Computed values

Q: What does DFT-r2SCAN give for a neutral hydrogen interstitial (H_i) in Cu6InO8Cl (Fm-3m) (32-atom cell, from the pure elements)?
A: The formation energy is -0.2 eV.

Q: What does BEEF-vdW give for lead on the indium site (PbIn) in Au2CuIn (I-4m2) (1 in 9)?
A: The density of states within about 0.4 eV of the Fermi level is 0.287 states/eV per atom.

Task: estimate the DFT-PBEsol result for AlInV2O8 (C2/m).
Answer: volume 12 Å³ per atom

Task: estimate the MACE-MPA-0 (machine-learned potential) result for Ca2YAg (P4mm) (remark: without LO-TO splitting).
Answer: highest zone-center phonon frequency 138 cm⁻¹

Task: estimate the DFT-HSE06 result for the Hf2ZrSiC4(11-20) surface (P3m1) (3.5 Å film).
Answer: calculated band gap 1.6 eV

Task: estimate the HSE06+SOC result for chlorine on the selenium site (ClSe) (site 2 of 6) in Mg3CdZn2Se6 (Cm) (1 in 18) (remark: doubtful: the cells may be in different spin or electronic states, so their differences needn't come from the stated change).
Answer: calculated widest gap near the Fermi level 1.971 eV

Task: estimate the DFT-PBEsol result for a neutral In vacancy (site 1 of 4) in In4Ga2P5As (Cm) (36-atom cell) (remark: doubtful: the moment doesn't fit the electron count, so bands are partly filled on this k-mesh).
Answer: net spin moment of the cell 0.681 μB and largest spin moment on one atom 0.131 μB

Q: What does DFT-PBEsol give for a (110) slab of SrLa2 (about 8 Å thick, with Ba for the outermost Sr)?
A: The mean distance to the nearest neighbour is 3.532 Å, the height between the outermost atoms is 6.432 Å and the distance from a replaced site to the nearest atom of the rest of the film is 4.104 Å.

Q: What does DFT-HSE06 give for a (001) slab of Ti2Nb (about 13 Å thick, with Zr for the outermost Ti)?
A: The density of states within about 0.2 eV of the Fermi level is 1.251 states/eV per atom.

Q: What does r²SCAN+D3(BJ)-ATM give for a neutral Au-on-Pt antisite in PtAu (P4/nmm) (36-atom cell, Au-rich)?
A: The formation energy is 0.1 eV.

Q: What does r²SCAN+SOC give for the NbPd(100) surface (C2/m) (18.1 Å film)?
A: The surface energy is 1.9 J/m².

Task: estimate the AM05 result for MgAu5Al (P4/mmm).
Answer: density of states within about 0.4 eV of the Fermi level 0.288 states/eV per atom

Q: What does DFT-PBEsol give for a (001) film of Fe4Zn3 (about 10 Å thick ({100} on the underlying cubic axes))?
A: The density of states within about 0.2 eV of the Fermi level is 0.824 states/eV per atom, the spin polarisation near the Fermi level is 26.75 % and the largest spin moment on one atom is 2.217 μB.

Task: estimate the r²SCAN+D4 result for a neutral aluminum vacancy (VAl) (site 3 of 3) in Ga2Al3As4Sb (Imm2) (30-atom cell) (remark: doubtful: the moment doesn't fit the electron count, so bands are partly filled on this k-mesh).
Answer: calculated widest gap near the Fermi level 0.923 eV and calculated gap between filled and empty levels 0.000 eV

Q: What does r²SCAN+rVV10 give for Te substituting for I (next to 3 Cs, 1 In and 2 Rb) in Cs2RbInI4 (P2/m) (1 in 16) (remark: doubtful: it includes the strain energy of another functional's geometry)?
A: The substitution energy is 2.2 eV.

Task: estimate the vdW-DF-cx result for an isolated sheet of Ti2Sn3S4Se6 (Cm) (2 layers).
Answer: calculated smallest direct gap 0.533 eV

Q: What does HSE06+D3 give for an isolated sheet of Sn3S3Se2Te (Cm) (1 layer) (remark: doubtful)?
A: The electron affinity is 5.3 eV.

Q: What does PET-OMat-S (machine-learned potential) give for HfNb2CN2 (I4mm)?
A: The lowest optical phonon at the zone centre (negative if imaginary) is 119.0 cm⁻¹.

Q: What does DFT (LDA) give for B-type yttrium(III) oxide (remark: doubtful: it includes the strain energy of another functional's geometry)?
A: The formation energy is -4.0 eV per atom.
When Y2O3 (Ia-3) is measured, the formation enthalpy is -1900 kJ/mol (298 K).

Q: What does PBEsol+DMFT give for Ta substituting for Ti in Ti2NbMn3 (P4/mmm) (1 in 8)?
A: The largest lasting moment of a d shell in the paramagnet is 0.913 μB and the largest instantaneous moment of a d shell is 2.199 μB.

Q: What does DFT-HSE06 give for a neutral platinum vacancy (VPt) (next to 7 Al and 1 Ni) in Pt3NiCuAl7 (Amm2) (24-atom cell)?
A: The density of states within about 0.4 eV of the Fermi level is 0.299 states/eV per atom.

Q: What does HISS give for the Na2PdSe2(100) surface (Cmc21) (7.4 Å film)?
A: The calculated smallest direct gap is 1.150 eV.

Task: estimate the DFT-PBEsol result for manganese on the iron site (MnFe) (next to 1 Co, 10 Fe and 3 Pd) in Fe6CoPd (R-3m) (1 in 24).
Answer: substitution energy 0.2 eV

Task: estimate the SevenNet-0+D3(BJ) (machine-learned potential) result for Cd2HgO3 (Cc).
Answer: transverse speed of sound in a polycrystal 1.884 km/s and elastic Debye temperature 260.3 K